amorphous Si3N4 with 4.3 NH2 and 4.3 NH per nm², reaction SiMe3(NHSiMe3) → hmds* + H* (by N-H scission, opening one of the surface's Si-N bonds; SiMe3(NHSiMe3) = hexamethyldisilazane), 1.16 nm² cell, gas at 10 Pa
functional: transition-state theory on ωB97M-V//r2SCAN+rVV10
remark: r2SCAN+rVV10 missed its lab check on sticking probabilities; its edge-sharing tetrahedra may be unusually reactive; one patch of a glass that a learned potential made; the saddle covers only part of the step; the slab has a lower form; with estimated vibrations
decadic logarithm of the rate coefficient in s⁻¹ for reaction out of the adsorbed state at 250 °C: -9.6

clean Co(0001), reaction AlMe2(OiPr) → AlCH3* + CH3* + C3H7O* (in which further bonds part too; AlMe2(OiPr) = isopropoxodimethylaluminium), 0.84 nm² periodic slab, gas held at 10 Pa
functional: transition-state theory on rev-vdW-DF2//r2SCAN+rVV10
remark: this method missed its lab check on sticking probabilities; a higher saddle may lie on the way; a lower path may exist; other bonds change too; with estimated vibrations
decadic logarithm of the rate coefficient in s⁻¹ for reaction out of the adsorbed state at 250 °C: 5.0

OH-terminated amorphous Al$_{2}$O$_{3}$ (7.2 OH nm⁻²), reaction O-[C3H9Si]* + Ru(EtCp)2 → O-Ru(EtCp)* + [C3H9Si]EtCp (Ru(EtCp)2 = bis(ethylcyclopentadienyl)ruthenium) at a full inhibitor layer of (dimethylamino)trimethylsilane (bound by SiMe3(NMe2) + H* → SiC3H9* + C2H7N; 2.7 per nm²), 1.11 nm² periodic slab, gas held at 10 Pa
functional: transition-state theory on HSE06-D3(BJ)//r2SCAN+rVV10
remark: not checked against measurements; a higher saddle may lie on the way; from a constrained structure, not a true saddle; one patch of a glass that a learned potential made; the slab has a lower form; with estimated vibrations
decadic logarithm of the rate coefficient in s⁻¹ for reaction out of the adsorbed state at 250 °C: -31.4

amorphous SiO2 with 4.1 OH per nm², reaction O-[C3H9Si]* + Hf(OtBu)4 → O-Hf(OtBu)3* + [C3H9Si]OtBu (Hf(OtBu)4 = tetrakis(tert-butoxo)hafnium) at a full inhibitor layer of (dimethylamino)trimethylsilane (bound by SiMe3(NMe2) + H* → SiC3H9* + C2H7N; 2.8 per nm²), less one molecule per cell,, 1.45 nm² cell, gas at 10 Pa
functional: transition-state theory on ωB97M-V//r2SCAN+rVV10
remark: not checked against measurements; one patch of a glass that a learned potential made; the slab has a lower form; with estimated vibrations
decadic logarithm of the rate coefficient in s⁻¹ for reaction out of the adsorbed state at 250 °C: -15.8

bare TiN(100), reaction Hf(NMe2)4 → Hf(NMe2)3* + NMe2* (Hf(NMe2)4 = tetrakis(dimethylamido)hafnium), 1.16 nm² cell, gas at 10 Pa
functional: transition-state theory on optB88-vdW//r2SCAN+rVV10
remark: r2SCAN+rVV10 missed its lab check on sticking probabilities; crowded by its periodic images; with estimated vibrations
decadic logarithm of the rate coefficient in s⁻¹ for reaction out of the adsorbed state at 250 °C: 1.2

amorphous MoO$_{3}$ surface bearing 4.1 OH groups per square nanometer, a model of the native oxide on Mo metal, reaction O-H* + Mo(cht)(CO)3 → O-Mo(CO)3(cht·H)* (Mo(cht)(CO)3 = tricarbonyl(cycloheptatriene)molybdenum), 1.46 nm² periodic slab, gas held at 10 Pa
functional: transition-state theory on optB88-vdW//r2SCAN+rVV10
remark: r2SCAN+rVV10 missed its lab check on sticking probabilities; an electron probably moves on adsorption; its electronic state is in doubt; one patch of a glass that a learned potential made; with estimated vibrations
decadic logarithm of the rate coefficient in s⁻¹ for reaction out of the adsorbed state at 250 °C: -7.5

amorphous Si$_{2}$N$_{2}$O with surface coverages of 1.7 nm⁻² for NH$_{2}$, 3.4 nm⁻² for OH and 3.4 nm⁻² for NH, reaction O-[C3H9Si]* + MoO2Cl2 → O-MoOCl2(O[C3H9Si])* at a full inhibitor layer of (dimethylamino)trimethylsilane (bound by SiMe3(NMe2) + H* → SiC3H9* + C2H7N; 2.5 per nm²), 1.18 nm² periodic slab, gas held at 10 Pa
functional: transition-state theory on rev-vdW-DF2//r2SCAN+rVV10
remark: not checked against measurements; its edge-sharing tetrahedra may be unusually reactive; one patch of a glass that a learned potential made; the slab has a lower form; with estimated vibrations
decadic logarithm of the rate coefficient in s⁻¹ for reaction out of the adsorbed state at 400 °C: -2.0

OH-terminated amorphous HfO$_{2}$ (6.7 OH nm⁻²), reaction [C4H10N]* + Hf(NMe2)4 → NMe2* + [C4H10N]Hf(NMe2)3 (Hf(NMe2)4 = tetrakis(dimethylamido)hafnium) at a full inhibitor layer of butylamine (bound by BuNH2 + OH* → C4H10N* + H2O; 4.2 per nm²), less one molecule per cell,, 1.19 nm² periodic slab, gas held at 10 Pa
functional: transition-state theory on rev-vdW-DF2//r2SCAN+rVV10
remark: not checked against measurements; from a constrained structure, not a true saddle; one patch of a glass that a learned potential made; the constraint may raise the top; the products lie above the transition state; with estimated vibrations
decadic logarithm of the rate coefficient in s⁻¹ for reaction out of the adsorbed state at 250 °C: -3.0

clean W(110), reaction Mo(C6H6)2 → Mo(C6H6)* + C6H6* at a full inhibitor layer of acetic acid (bound by AcOH → C2H3O2* + ½ H2; 7.4 per nm²), less one molecule per cell,, 1.48 nm² periodic slab, gas held at 10 Pa
functional: transition-state theory on rev-vdW-DF2//r2SCAN+rVV10
remark: not checked against measurements; a lower path may exist; a surface atom is drawn up, over an unknown barrier; from a constrained structure, not a true saddle; the inhibitors move aside, over an unknown barrier; with estimated vibrations
decadic logarithm of the rate coefficient in s⁻¹ for reaction out of the adsorbed state at 250 °C: -70.9

bare Ru(0001), reaction [C2H3O2]* + Ru(EtCp)2 → EtCp* + [C2H3O2]Ru(EtCp)* (Ru(EtCp)2 = bis(ethylcyclopentadienyl)ruthenium) at a full inhibitor layer of acetic acid (bound by AcOH → C2H3O2* + ½ H2; 7.6 per nm²), less one molecule per cell,, 1.57 nm² cell, gas at 10 Pa
functional: transition-state theory on optB88-vdW//r2SCAN+rVV10
remark: not checked against measurements; from a constrained structure, not a true saddle; with estimated vibrations
decadic logarithm of the rate coefficient in s⁻¹ for reaction out of the adsorbed state at 250 °C: -30.4